Simulation summary

reaction Ru(acac)2(CO)2* + H* → Ru(acac)(CO)2* + Hacac* on Ru(10-15), Hacac: acetylacetone (enol), acac: acetylacetonate
functional: optB88-vdW//rev-vdW-DF2
remark: this method puts whole depositions too far uphill
reaction energy with each species adsorbed separately: -2.09 eV

Mo(110) (clean surface), reaction MoO2Cl2 → MoO2Cl* + Cl* at a full inhibitor layer of trimethoxy(propyl)silane (bound by Si(nPr)(OMe)3 → SiC5H13O2* + CH2O* + ½ H2; 2.0 per nm²), less one molecule per cell,, 1.54 nm² cell
functional: rev-vdW-DF2//r2SCAN+rVV10
remark: not checked against measurements
ΔE_r for forming the adsorbed products from the non-interacting reactants: -5.07 eV